orthorhombic Ti2AlGe3 (Amm2, No. 38); DFT-r2SCAN; computed electronic band gap 0.00 eV
CsV9Sn7Sb4 (P6/mmm); r²SCAN+rVV10; average volume per atom 22.9 Å3/atom
hexagonal BeCN2 (P63cm, No. 185); DFT-r2SCAN; modulus of rigidity 122 GPa; E 305 GPa
hexagonal Bi2Si3O9 (P63/m, No. 176); a calculation of effective masses (r²SCAN on HSE06's structure, without spin-orbit coupling); energy of the lowest opposite-spin conduction state above the conduction band minimum 0.00 eV; interband spacing to the next-higher band at the electron band edge 1.35 eV; minimum splitting between the top two valence bands near the VBM 0.23 eV; minimum eigenvalue of the hole effective-mass tensor 1.59 m_e; mh* along the heaviest direction 3.17 m_e; absolute VBM offset between spin channels 0.00 eV
trigonal Hg2PdAu2F18 (P-3, No. 147); r²SCAN+rVV10; net spin moment 0.00 μ_B/atom
orthorhombic SrZn12 (Ima2, No. 46); DFT-r2SCAN; average volume per atom 16.7 Å3/atom
orthorhombic Ba6SrPtSn8O24 (Amm2, No. 38); r²SCANh; formation energy -2.27 eV per atom
monoclinic Pd3AuS4 (P2/m, No. 10); DFT-r2SCAN; average volume per atom 19.6 Å3/atom